bare α-Fe2O3(01-12), reaction Fe* + TiCl4(g) → [1 Ti in Fe's place, with 1 Cl adsorbed]* + FeCl3(g) at a top Fe atom (originally bonded to 5 O), 1.35 nm² cell
functional: ωB97M-V//r2SCAN+rVV10
remark: not checked against measurements
ΔE_rxn of the conversion: -1.12 eV

bare NiO(100) surface, reaction Ni* + AlCl3(g) → [1 Al in Ni's place, with 1 Cl adsorbed]* + NiCl2(g) at a top Ni atom (originally bonded to 5 O), surface area of 1.38 nm² per cell
functional: r2SCAN+rVV10
remark: not checked against measurements
ΔE_rxn of the conversion: -0.94 eV